crystal  space group  case  theory  remark  energy of H2O's fragments side by side by a learned potential, which relaxed the structures [eV]
InVO2  C2/m  (001) surface  PET-MAD, on structures that it relaxed and DFT didn't  on (001), next to In  0.55
(001)-oriented Hf3InGaN2 surface  P2/m, No. 10  -  PET-MAD, on structures that it relaxed and DFT didn't  on (001), O next to Ga and In, H to Ga  -0.88
(0001)-oriented Zr2SnN surface  P63/mmc, No. 194  -  PET-MAD, on structures that it relaxed and DFT didn't  on the Zr side of (0001), next to Zr  -3.23
(110)-oriented W2NiPt3 surface  Pmmn, No. 59  -  PET-MAD, on structures that it relaxed and DFT didn't  on (110), O next to Ni and W, H to Pt  -1.37
(0001)-oriented Hf5N6 surface  P-3m1, No. 164  -  PET-MAD, on structures that it relaxed and DFT didn't  on (0001), O next to Hf, H to N  -1.64